With DFT-HSE06, we obtain for V_Hg in MgHg2S3 [No. 44] (remark: further charges may be stable) a transition level ε(4+/2+) measured from the VBM of 0.40 eV, a transition level ε(4+/2+) measured down from the CBM of 1.14 eV, a transition level ε(2+/0) measured from the VBM of 0.65 eV, a transition level ε(2+/0) measured down from the CBM of 0.89 eV, a transition level ε(0/2-) measured from the VBM of 0.92 eV and a transition level ε(0/2-) measured down from the CBM of 0.61 eV. Calculations on Cl_O in Sr2Zr7O16 [No. 148] (18f site, fractional coordinates 0.01, 0.28, 0.96) with DFT-HSE06 (remark: further charges may be stable) yield a transition level ε(+/-) measured from the VBM of 4.54 eV and a transition level ε(+/-) measured down from the CBM of 1.13 eV.